## Fddd TiSi2(010) on Cmcm Pd3Te2(110), fit 3
r2SCAN+rVV10 results
work of separation: 2.55 J/m²
shortest distance across: 2.29 Å
contact potential: -0.569 eV